First-principles data

Q: What does r2SCAN give for H substituting for O in La3BiO (R-3m) (1 in 9)?
A: The substitution energy E$_{sub}$ is 5.3 eV.

Q: What does r2SCAN give for tetragonal V-W compound V$_3$W$_5$ (P4/mmm)?
A: The DOS within ~0.2 eV of E$_F$ is 0.515 states/eV per atom.

Task: estimate the HSE06+D3 result for a 2D slab of triclinic ScSe$_2$ (scandium selenide) (P$\bar{1}$) (2 layers thick).
Answer: ionization potential (IP) 6.7 eV

Q: What does r2SCAN+D3(BJ) give for an yttrium dopant on a barium site (YBa) in tetragonal barium oxide (P4$_2$/mnm) (1 in every 16 substituted) (remark: doubtful)?
A: The M$_{tot}$ per cell is 0.250 Bohr magnetons and the maximum atom-resolved spin moment is 0.006 Bohr magnetons.

Q: What does BEEF-vdW give for a neutral ruthenium vacancy (VRu) (site 2 of 7) in monoclinic Ti-Ta-Nb-Ru compound Ti$_3$Ta$_2$Nb$_2$Ru$_7$ (Pm) (calculated in a cell of 28 atoms)?
A: The DOS within ~0.4 eV of E$_F$ is 0.650 states/eV per atom.

Q: What does vdW-DF2 give for Sr6ZrO8 (Fm-3m)?
A: The VRH shear modulus G is 53.33 GPa, the aggregate Young's modulus Y (VRH) is 131.4 GPa, the elastic stiffness coefficient c$_{11}$ is 153.7 GPa and the elastic stiffness coefficient c$_{12}$ is 45.93 GPa.

Q: What does SCAN+rVV10 give for a neutral sulfur antisite on the selenium site (SSe) (site 5 of 6) in trigonal Sn$_3$TaS$_2$Se$_6$ (P3m1) (supercell size: 36 atoms, reference: pure elements) (remark: doubtful: it includes the strain energy of another functional's geometry)?
A: The formation enthalpy is -0.3 eV.

Q: What does r2SCAN+SOC give for the (0001) facet of rhombohedral Ta-Nb compound Ta$_2$Nb$_5$ (R$\bar{3}$m) (6.6 Å thick film)?
A: The work function is 3.8 eV.

Q: What does r2SCAN give for a gold dopant on a zinc site (AuZn) in rhombohedral Ca-Mg-Zn compound Ca$_3$Mg$_7$Zn$_2$ (R$\bar{3}$m) (1 in every 8 substituted)?
A: The DOS within ~0.4 eV of E$_F$ is 0.549 states/eV per atom.

Q: What does HSE06 give for a (001)-oriented film of Ta-Mo compound Ta$_5$Mo$_2$ (film thickness ~14 Å, {310}-oriented with respect to the parent cubic axes)?
A: The work function is 3.7 eV.

Q: What does HSE06 give for the (0001) surface of Mg3La (P63/mmc) (7.9 Å film) (remark: doubtful)?
A: The DOS within ~0.2 eV of E$_F$ is 0.628 states/eV per atom.

Q: What does PBEsol give for the (100) facet of tetragonal Mg-Ga-Al compound Mg$_5$Ga$_4$Al$_4$ (I4/m) (7.7 Å thick film) (remark: doubtful)?
A: The DOS within ~0.2 eV of E$_F$ is 0.388 states/eV per atom.

Q: What does HSEsol give for monoclinic HfVSnS$_6$ (hafnium vanadium tin sulfide) (Cm)?
A: The maximum atom-resolved spin moment is 1.093 Bohr magnetons.

Task: estimate the r2SCAN result for tetragonal Y-Ti-Rh compound YTi$_2$Rh$_2$ (I4/mmm).
Answer: lattice constant a 4.230 Å and cell parameter along the c axis 10.61 Å

Q: What does BEEF-vdW give for a scandium dopant on an aluminum site (ScAl) (12-fold site) in ε-Al$_8$Fe$_5$ (1 in every 16 substituted)?
A: The DOS within ~0.4 eV of E$_F$ is 0.600 states/eV per atom, the DOS spin polarization near E$_F$ is -51.26 %, the M$_{tot}$ per cell is 15.41 Bohr magnetons and the maximum atom-resolved spin moment is 1.946 Bohr magnetons.

Q: What does PET-OMat-S (machine-learned potential) give for a neutral carbon antisite on the germanium site (CGe) (site 3 of 3) in monoclinic Si$_7$C$_2$Ge$_5$ (C2) (supercell size: 56 atoms, reference: pure elements)?
A: The formation enthalpy is 1.6 eV.